We ran ωB97X-D3(BJ) on the vapor-phase ligand metathesis of TaCl₅ with SiH(CH₃)₃ giving TaHCl₄ and SiCl(CH₃)₃ and found that its Ta-H distance (new bond, first product) is 1.73 Å, its MBO of the newly formed Ta–H bond in product 1 is 0.96, its charge on Ta in the first product from Hirshfeld population analysis is 0.58 e, its Si-Cl distance (new bond, second product) is 2.08 Å, its Mayer bond index for the Si-Cl bond formed in the second product is 1.09 and its net charge on Si in the second product from Hirshfeld population analysis is 0.39 e. We ran ωB97X-D3(BJ) on gaseous TaH⁺ (quartet, cation of: tantalum monohydride) and found that its Ta–H interatomic distance is 1.733 Å.